According to optB88-vdW//rev-vdW-DF2, cyclo[CCCCHCHCH]* → CCHCHCHCC* on Mo(321) (remark: the same calculation in rev-vdW-DF2 missed its lab check; the barrier may be too low, as DFT didn't follow the whole path) has an activation barrier from the adsorbed reactant of 0.53 eV.

At the RPBE//rev-vdW-DF2 level, the reaction CH2CHCCH* → CHCHCCH* + H* on Ru(10-11) shows an activation barrier from the adsorbed reactant of 0.32 eV and an energy of the transition state relative to the gas-phase reactant of -2.46 eV.

At the optB88-vdW//rev-vdW-DF2 level, the reaction CH3* → CH2* + H* on Ir(111) precovered with 7.8 CH3 per nm² (1.03 nm² cell) (remark: the same calculation in rev-vdW-DF2 missed its lab check on clean surfaces' barriers) shows an activation barrier from the adsorbed reactant of 0.40 eV and an energy of the transition state less that on the clean surface, both relative to the gas of 1.10 eV.